First-principles data

hydroxylated α-cristobalite SiO₂(101) (single silanols, 4.9 OH/nm²), band of the O-H stretch of OH bonded to Si (3 modes per cell) at the reacting site before the step O-H* + Si(nPr)(OMe)3 → O-Si(nPr)(OMe)2* + MeOH, cell area 1.6 nm² by DFT (PBEsol) → mean length of the stretching bonds 0.979 Å
Si(100)-(2×1), with one H on each dimer atom, band of the symmetric C-H stretch of CH3 bonded to C (3 modes per cell) at the reacting site after the step Si-H* + Hf(NEtMe)4 → Si-Hf(NEtMe)3* + HNEtMe, 1.2 nm² cell by rev-vdW-DF2 (remark: the product may have lower forms) → mean length of the stretching bonds 1.102 Å